Crystal	Space group	System	Functional	Remark	Result
CeRuSn	C2/m, No. 12	-	DFT (r2SCAN)	-	V/N 22.9 Å³ per atom
Na2CoF2Cl2	C2/m, No. 12	-	DFT (r2SCAN)	-	maximum spin magnetic moment on a single atom 2.671 μB
Rh2Au3Zn4	P-3m1, No. 164	(10-10) slab, 3.7 Å thick film	DFT (r2SCAN)	-	surface energy σ 1.41 J/m2
Fe3CoPtNi3	P4mm, No. 99	substitutional Pd on the Ni site (Pd_Ni) (next to 4 Fe, 4 Ni and 4 Pt), substituted fraction x = 1/12	DFT (PBEsol)	-	energy of substitution 0.35 eV
Ga7PSb6	P1, No. 1	neutral Sb monovacancy (V_Sb) (site 1 of 6), 28 atoms per supercell	DFT (r2SCAN)	-	calculated highest occupied to lowest unoccupied eigenvalue gap 0.000 eV
La8Al2Ge	C2/m	(100) surface, 8.8 Å film	rMS-RPBEl	-	calculated VBM–CBM gap 0.00 eV
CrCu8	I4/mmm, No. 139	(100) slab, 7.6 Å thick film	HISS	doubtful: the result may have an error that comes from the set-up or the analysis	maximum spin magnetic moment on a single atom 3.929 μB
HfCoSi2	Cmcm, No. 63	(001) slab, 5.8 Å thick film	hybrid DFT (HSE06)	-	work function φ 4.53 eV
W2Mo	I4/mmm, No. 139	(001) slab, 9.4 Å thick film	DFT (PBEsol)	-	surface energy σ 4.34 J/m2
CrRh5	Cmmm, No. 65	(010) slab, 5.6 Å thick film	r2SCAN+rVV10	-	work function φ 4.93 eV
Rh3Cu	C2/m	neutral O interstitial, 32-atom cell, Cu-rich	r2SCAN+D3(BJ)-ATM	-	E_form 0.87 eV
MoNi8	I4/mmm	(100) surface, 7.4 Å film	HISS	-	magnetization M 0.71 μB per atom
Mn3Pt	Pm-3m, No. 221	(311) slab, 4.3 Å thick film	HSEsol	doubtful: the result may owe much to the strain of another method's geometry	DOS near EF (about ±0.2 eV) 0.359 states/eV per atom; spin polarization near EF -33.66 %; maximum spin magnetic moment on a single atom 4.227 μB
Hf6GeAs2	P-62m, No. 189	(10-10) slab, 18.7 Å thick film	hybrid DFT (HSE06)	doubtful: it includes the strain energy of another functional's geometry	surface energy σ 1.71 J/m2
MnCu3Al6	P3m1	-	MACE-MPA-0 (machine-learned potential)	-	K0 104 GPa
MoRhP	Pnma	-	DFT (PBEsol)	-	heat of formation -0.70 eV/atom
V4CrCo	P4/mmm, No. 123	-	DFT (PBEsol)	without LO-TO splitting	ω_max(Γ) 326 cm⁻¹
Y3Bi2S	P-3m1	-	DFT (r2SCAN)	-	V/N 27.8 Å³ per atom
Ag3Cu	P-6m2, No. 187	(11-20) slab, 8.4 Å thick film	r2SCAN+D4	-	work function φ 4.13 eV
Ti8Al3	C2/m	In substituting for Al (next to 12 Ti), 1 in 9	SevenNet-l3i5 (machine-learned potential)	-	energy of substitution 0.39 eV
AgIn5	Cmmm, No. 65	(010) slab, 6.5 Å thick film	MACE-MPA-0 (machine-learned potential)	-	surface energy σ 0.32 J/m2
TiNbMo	P3m1, No. 156	-	PET-OMAD-S (machine-learned potential)	-	VRH shear modulus G 48.31 GPa; modulus of elasticity (Hill average) 131.8 GPa; elastic stiffness c11 225.0 GPa; elastic stiffness c12 140.6 GPa; elastic stiffness c13 131.4 GPa; elastic stiffness c33 201.9 GPa
Cu2ZnGa2Se3S2	Cm, No. 8	-	DFT (r2SCAN)	-	average distance between S and its 4 nearest neighbours 2.287 Å; average distance between Se and its 4 nearest neighbours 2.442 Å
Bi5SbS4Te5	P1, No. 1	neutral Bi monovacancy (V_Bi) (site 2 of 5), 30-atom cell, chemical potentials of the pure elements	PET-OMAD-S+D3(BJ) (machine-learned potential)	-	E_form 1.92 eV
benitoite-type BaSi4O9	-	substitutional Bi on the Si site (Bi_Si) (6-fold site), substituted fraction x = 1/8	hybrid DFT (HSE06)	doubtful: it includes the strain energy of another functional's geometry	energy of substitution 6.83 eV
Cd2AlGaAs2S2	Pm, No. 6	-	hybrid DFT (HSE06)	-	V/N 24.0 Å³ per atom
strontium mononitride (SrN)	C2/m, No. 12	-	DFT (r2SCAN)	-	calculated VBM–CBM gap 0.00 eV
Hf2ZrSiC4	P3m1, No. 156	(11-20) slab, 8.7 Å thick film	hybrid DFT (HSE06)	-	calculated minimum direct band gap 1.556 eV
InGa4Al3N8	Cm	B substituting for Al (site 3 of 3), 1 in 9	DD-r2SCANH	-	calculated largest energy gap near the Fermi level 3.742 eV; calculated highest occupied to lowest unoccupied eigenvalue gap 3.742 eV
MnFe2Ga	Fm-3m, No. 225	(110) slab, 7.9 Å thick film	DFT-LDA	not the ground state	DOS near EF (about ±0.2 eV) 1.361 states/eV per atom; spin polarization near EF 11.99 %; maximum spin magnetic moment on a single atom 2.055 μB
CdHgC4N4Se4	P1	Bi substituting for Se, 1 in 8	DFT (r2SCAN)	doubtful: two programs disagree under PBEsol	maximum spin magnetic moment on a single atom 0.204 μB
Mg6CoSn2	P-62m, No. 189	neutral Sn on the Mg site (Sn_Mg) (13-fold site), 27-atom cell, chemical potentials of the pure elements	PET-OMat-S (machine-learned potential)	doubtful: a label or description may not fit the structure that was computed	E_form 0.20 eV